Calculated properties

## gaseous Hf(vinyl)(NMe2)3, name: tris(dimethylamido)(vinyl)hafnium
binary-encounter-Bethe (BEB) theory on Hartree-Fock orbitals with an ωB97M-V threshold results
remark: not checked against measurements
maximum total EI cross section: 32.8 Å²
incident electron energy at maximum ionization cross section: 74 eV

## gaseous NiCp, name: (cyclopentadienyl)nickel
binary-encounter-Bethe (BEB) theory on G0W0 levels//ωB97X-D3(BJ) results
remark: not checked against measurements
maximum total EI cross section: 16.6 Å²
incident electron energy at maximum ionization cross section: 84 eV

## gaseous B(CF3)2, name: bis(trifluoromethyl)boron
binary-encounter-Bethe (BEB) theory on Hartree-Fock orbitals with an ωB97M-V threshold results
remark: this method missed its lab check
maximum total EI cross section: 9.61 Å²

## gaseous SbCl2(SH), name: dichloro(sulfanyl)antimony
binary-encounter-Bethe (BEB) theory on G0W0 levels//ωB97X-D3(BJ) results
remark: this method missed its lab check
maximum total EI cross section: 15.6 Å²

## gaseous MgCp(vinyl), name: (cyclopentadienyl)(vinyl)magnesium
binary-encounter-Bethe (BEB) theory on Hartree-Fock orbitals with an ωB97M-V threshold results
remark: this method missed its lab check
maximum total EI cross section: 18.4 Å²

## gaseous SnMe2(SiH3), name: dimethyl(silyl)tin
binary-encounter-Bethe (BEB) theory on Hartree-Fock orbitals with an ωB97M-V threshold results
remark: this method missed its lab check
maximum total EI cross section: 14.9 Å²

## gaseous TiF2(NMe2), name: (dimethylamido)difluorotitanium
binary-encounter-Bethe (BEB) theory on G0W0 levels//ωB97X-D3(BJ) results
remark: not checked against measurements
maximum total EI cross section: 14.1 Å²
incident electron energy at maximum ionization cross section: 88 eV

## gaseous RuHF, name: fluorohydridoruthenium
binary-encounter-Bethe (BEB) theory on G0W0 levels//ωB97X-D3(BJ) results
remark: not checked against measurements; a ground state's spin is unsure
maximum total EI cross section: 7.23 Å²
incident electron energy at maximum ionization cross section: 86 eV